Simulation summary

β-V$_2$N by r2SCAN meta-GGA → ħω_p,a 3.2 eV, plasma frequency ω$_p$ along c 4.0 eV
L12 LaPb$_3$ by PBEsol + SOC → plasma frequency 5.0 eV, root-mean-square Fermi velocity 0.59 ×10⁶ m/s, spin-summed density of states at the Fermi energy 0.80 per eV per atom, EPC constant λ 0.84, electron-phonon coupling parameter for transport 0.86, λ$_{tr}$-weighted median phonon energy 7.3 meV
HoPd2Ge2 (No. 139) by r2SCAN meta-GGA → plasma frequency 5.5 eV, root-mean-square Fermi velocity 0.69 ×10⁶ m/s, spin-summed density of states at the Fermi energy 0.44 per eV per atom, EPC constant λ 0.55, electron-phonon coupling parameter for transport 0.57, λ$_{tr}$-weighted median phonon energy 9.3 meV
PdAu$_2$Zn$_2$ (R$\bar{3}$m) by r2SCAN meta-GGA → plasma frequency 6.9 eV, root-mean-square Fermi velocity 1.19 ×10⁶ m/s, spin-summed density of states at the Fermi energy 0.20 per eV per atom, EPC constant λ 0.31, electron-phonon coupling parameter for transport 0.36, λ$_{tr}$-weighted median phonon energy 5.5 meV
ordered Hf$_{0.25}$Ti$_{0.75}$N (Cmmm) by r2SCAN meta-GGA → plasma frequency 7.0 eV, root-mean-square Fermi velocity 0.68 ×10⁶ m/s, logarithmic moment ω$_{ln}$ of the Eliashberg function 29 meV, root-mean-square phonon energy ħω_2 weighted by electron–phonon coupling 38 meV, electron-phonon coupling constant λ times mean square phonon energy 1200 meV², phonon energy at which the cumulative electron-phonon coupling λ(ω) reaches half its total 26 meV
D03 Fe$_3$Ga by DFT (PBEsol) → ω$_p$ for majority-spin electrons 3.4 eV, density of states at the Fermi energy in the majority spin channel 0.17 per eV per atom, majority-spin electron–phonon coupling constant λ 0.14, λ$_{tr}$ (majority spin) 0.14, plasma frequency of the minority-spin carriers 2.4 eV, minority-spin density of states at the Fermi level 0.41 per eV per atom
C54 TiGe$_2$ (Fddd) by r2SCAN meta-GGA → plasma frequency 5.0 eV, root-mean-square Fermi velocity 0.69 ×10⁶ m/s, spin-summed density of states at the Fermi energy 0.32 per eV per atom, EPC constant λ 0.30, electron-phonon coupling parameter for transport 0.31, λ$_{tr}$-weighted median phonon energy 21 meV
HfZr2N (Cmc21) by r2SCAN meta-GGA → ħω_p,a 3.2 eV, plasma frequency along the b axis 1.6 eV, plasma frequency ω$_p$ along c 2.5 eV
TaW$_3$ (P2/m) by r2SCAN meta-GGA → plasma frequency 6.4 eV, root-mean-square Fermi velocity 0.88 ×10⁶ m/s, spin-summed density of states at the Fermi energy 0.33 per eV per atom, EPC constant λ 0.17, electron-phonon coupling parameter for transport 0.17, λ$_{tr}$-weighted median phonon energy 20 meV
D019 Ni$_3$Sn by r2SCAN meta-GGA → plasma frequency 4.1 eV, root-mean-square Fermi velocity 0.39 ×10⁶ m/s, logarithmic moment ω$_{ln}$ of the Eliashberg function 18 meV, root-mean-square phonon energy ħω_2 weighted by electron–phonon coupling 20 meV, electron-phonon coupling constant λ times mean square phonon energy 64 meV², phonon energy at which the cumulative electron-phonon coupling λ(ω) reaches half its total 19 meV
BaGa$_4$ (I4/mmm) by r2SCAN meta-GGA → ħω_p,a 5.2 eV, plasma frequency ω$_p$ along c 3.6 eV
LaMg$_4$Cu (P$\bar{6}$2m) by r2SCAN meta-GGA → plasma frequency 3.4 eV, root-mean-square Fermi velocity 0.41 ×10⁶ m/s, spin-summed density of states at the Fermi energy 0.62 per eV per atom, EPC constant λ 0.35, electron-phonon coupling parameter for transport 0.37, λ$_{tr}$-weighted median phonon energy 12 meV
TiTaC2 (P4/mmm) by PBEsol + SOC → ħω_p,a 6.2 eV, plasma frequency ω$_p$ along c 6.3 eV
CaBe2Ge2-type NdNi2As2 by r2SCAN meta-GGA → plasma frequency 3.9 eV, root-mean-square Fermi velocity 0.55 ×10⁶ m/s, logarithmic moment ω$_{ln}$ of the Eliashberg function 10 meV, root-mean-square phonon energy ħω_2 weighted by electron–phonon coupling 14 meV, electron-phonon coupling constant λ times mean square phonon energy 91 meV², phonon energy at which the cumulative electron-phonon coupling λ(ω) reaches half its total 9.0 meV
Hf$_2$ZrN$_2$ (R$\bar{3}$m) by PBEsol + SOC → plasma frequency 2.9 eV, root-mean-square Fermi velocity 0.39 ×10⁶ m/s, spin-summed density of states at the Fermi energy 0.31 per eV per atom, EPC constant λ 0.35, electron-phonon coupling parameter for transport 0.38, λ$_{tr}$-weighted median phonon energy 20 meV
Ni$_2$ZnAl (P4/mmm) by r2SCAN meta-GGA → ħω_p,a 6.3 eV, plasma frequency ω$_p$ along c 6.3 eV